Calculated properties

When orthorhombic Cs₂MgBr₃Cl in Immm is calculated with DFT-HSE06, the bulk elastic modulus is 16 GPa.

When V6CuAg3 in Amm2 is calculated with PET-OMat-S (machine-learned potential), the bulk elastic modulus is 132 GPa.

We ran PET-OMat-S (machine-learned potential) on SrCa5Pt3Li3 in Cm and found that its bulk elastic modulus is 24 GPa.

We ran PET-MAD-S 1.6 (machine-learned potential) on orthorhombic Sn₂GeSi in I2₁2₁2₁ and found that its bulk elastic modulus is 54 GPa.

When monoclinic Sn₃Bi₆SbAs₂ in C2/m is calculated with MACE-MPA-0 (machine-learned potential), the bulk elastic modulus is 46 GPa.

When Ti3NiAl6 in Amm2 is calculated with MACE-MPA-0 (machine-learned potential), the bulk elastic modulus is 122 GPa.

When trigonal YGaN₂ in P3m1 is calculated with PET-OMAD-S (machine-learned potential), the bulk elastic modulus is 131 GPa.

When orthorhombic CsKMg₂SbAs in Imm2 is calculated with PET-MAD-S 1.6 (machine-learned potential), the bulk elastic modulus is 20 GPa.

We ran PET-OMat-S (machine-learned potential) on tetragonal CaPb₄Te₄Se in I4/m and found that its bulk elastic modulus is 38 GPa.

We ran DFT-PBEsol on Be4SbAsN6 in Cm and found that its bulk elastic modulus is 183 GPa.

When triclinic Ga₄Al₂PSb₄As in P1 is calculated with PET-OMat-S (machine-learned potential), the bulk elastic modulus is 51 GPa.

When hexagonal ZrNiSi in P6₃mc is calculated with SevenNet-l3i5 (machine-learned potential) (remark: doubtful: it relaxed to a cell whose proportions differ from the given one's by over 8%), the bulk elastic modulus is 143 GPa.

When tetragonal Ta₈Co in I4/mmm is calculated with DFT-PBEsol, the bulk elastic modulus is 213 GPa.

We ran BEEF-vdW on hexagonal BaCaAs₂ in P6̄m2 and found that its bulk elastic modulus is 37 GPa.

When orthorhombic Ca₃Zn₄ in Immm is calculated with DFT-HSE06, the bulk elastic modulus is 34 GPa.

When K2HgSnTe4 in I-42m is calculated with MACE-MPA-0 (machine-learned potential), the bulk elastic modulus is 15 GPa.